Calculations on Al-site B next to Al-site Be in 2H-AlN (charge 0, spin 1/2, about C1 symmetry, nucleus: Be with 3 N at 1.70 to 1.71 Å, part of the defect, 2.74 Å from the atom with the most spin) with DD-PBE0 on HSE06 geometries yield an isotropic ⁹Be hyperfine coupling a of 1.07 MHz, an axial ⁹Be hyperfine coupling b (A∥ = a + 2b) of -0.53 MHz, a quadrupole coupling eQVzz/h of ⁹Be of 2.13 MHz and a net spin on the atom (in its Voronoi cell) of 0.008 electrons.

With DD-PBE0 on HSE06 geometries, we obtain for a substitutional Be dopant next to a substitutional Be dopant in diamond (C) (charge 0, spin 1, about C3v symmetry, nucleus: Be with 3 C at 1.77 Å and 1 Be at 1.86 Å, part of the defect, 1.77 Å from the atom with the most spin) an isotropic ⁹Be hyperfine coupling a of 6.70 MHz, an axial ⁹Be hyperfine coupling b (A∥ = a + 2b) of 1.07 MHz, a quadrupole coupling eQVzz/h of ⁹Be of 0.45 MHz and a net spin on the atom (in its Voronoi cell) of 0.139 electrons.

With r2SCAN on HSE06 geometries, we obtain for Si-site Be next to Si-site Sc in 4H-CSi [No. 186] (4H polytype, charge -2, spin 1/2, on the hexagonal site of Si and the quasi-cubic site of Si, about Cs symmetry, nucleus: Be with 4 C at 1.87 to 1.92 Å, part of the defect, 1.88 Å from the atom with the most spin) an isotropic ⁹Be hyperfine coupling a of 4.35 MHz, an axial ⁹Be hyperfine coupling b (A∥ = a + 2b) of -0.82 MHz, a quadrupole coupling eQVzz/h of ⁹Be of 0.30 MHz and a net spin on the atom (in its Voronoi cell) of 0.004 electrons.